Computed values

r²SCAN+rVV10 predicts that Ca4As2O(001) on top of GaP(110) has a work of separation of 0.660 J/m², a shortest distance across of 2.31 Å and an interface dipole of -1.58 eV.

r²SCAN+rVV10 predicts that Sc3InN(100) on top of Ru(0001), lattice match 3 has a work of separation of 3.60 J/m², a shortest distance across of 2.36 Å and a contact potential of -1.81 eV.

r²SCAN+rVV10 predicts that Zr2Ni(110) on top of CaPtF6(01-12) (remark: this method failed a lab check: work of separation) has a work of separation of 6.21 J/m².

r²SCAN+rVV10 gives P-4m2 AlGaAs2(001) [zincblende (100)] on Fm-3m YN(100) a work of separation of 1.19 J/m², a shortest distance across of 1.97 Å and an interface dipole of 1.95 eV.

r²SCAN+rVV10 predicts that I4/mmm Ba3In2O6(001) on P63/mmc LaSeF(10-10) has a work of separation of 0.963 J/m², a shortest distance across of 2.32 Å and an interface dipole of -1.28 eV.

r²SCAN+rVV10 gives AlInAs2(001) [zincblende (100)] on top of MgBe2N2(10-11) a work of separation of 0.587 J/m², a shortest distance across of 2.44 Å and an interface dipole of 0.940 eV.

r²SCAN+rVV10 predicts that SrP(10-10) on top of MgSe(100) has a work of separation of 1.08 J/m², a shortest distance across of 2.54 Å and an interface dipole of -0.819 eV.

r²SCAN+rVV10 gives Ti3Al(0001) on top of CrB(021) a work of separation of 7.20 J/m², a shortest distance across of 2.18 Å and a contact potential of -1.01 eV.

r²SCAN+rVV10 predicts that hexagonal C(0001) on top of monoclinic MoTe2(001) has a work of separation of 0.325 J/m², a shortest distance across of 3.54 Å and a contact potential of -0.473 eV.

r²SCAN+rVV10 gives Im-3m Na(100) on Fm-3m SrTe(100) (remark: this method failed a lab check: work of separation) a work of separation of 0.261 J/m².

r²SCAN+rVV10 gives Hf2N2S(01-11) on top of CaGe2O5(10-1) a work of separation of 1.69 J/m², a shortest distance across of 1.82 Å and an interface dipole of -0.577 eV.

r²SCAN+rVV10 gives Er2O2Se(0001) on top of RbTbSe2(11-20), lattice match 4 a work of separation of 0.566 J/m², a shortest distance across of 2.36 Å and an interface dipole of 0.131 eV.

r²SCAN+rVV10 predicts that LaCuOSe(102) on top of Sb2Se3(100) has a work of separation of 0.539 J/m², a shortest distance across of 2.69 Å and an interface dipole of -0.0845 eV.

r²SCAN+rVV10 gives LiCoO2(10-14) on top of SrGeTeO6(11-20), lattice match 2 a work of separation of 2.08 J/m², a shortest distance across of 1.83 Å and an interface dipole of -0.694 eV.

r²SCAN+rVV10 gives MgO(100) on top of CaH2(001) a work of separation of 0.859 J/m², a shortest distance across of 2.05 Å and an interface dipole of 0.0433 eV.

r²SCAN+rVV10 predicts that Pnma LaYO3(100) on P63/mmc MoTe2(0001), fit 2 has a work of separation of 0.457 J/m², a shortest distance across of 3.16 Å and an interface dipole of -0.216 eV.